According to LAK ΔSCF on r²SCAN geometries, a Ga atom (neighbours O at 1.82, 1.83, 1.88 and 1.88 Å; nearest metal Ga at 3.00 Å) in amorphous InGaZnO4 (cooled at 3 K/ps) (defect-free, quenched sample 4) (remark: not checked against measurements; a learned potential made the glass) has a core-level Ga 2p binding-energy shift (relative to its element's mean in the defect-free film) of 0.06 eV.